Formula  System  Functional  Remark  d(O–Si) [Å]  Interatomic distance of the O-Hf bond (substrate to adsorbate) [Å]
α-cristobalite SiO2(101) slab with single (Q3) silanols at a coverage of 4.9 nm⁻²  surface O atom (bonded to Si, and to Hf of the adsorbate; 0.4 Å below the adsorbate-free surface's top heavy atom) beside the adsorbed product of the step O-Hf(OiPr)3* + H2O → O-Hf(OH)(OiPr)2* + iPrOH (earlier: Hf(OiPr)4 monomer binds at O-H and loses OiPr as iPrOH), coverage 0.61 per nm²  r2SCAN+rVV10  the product may have lower forms  1.60  1.94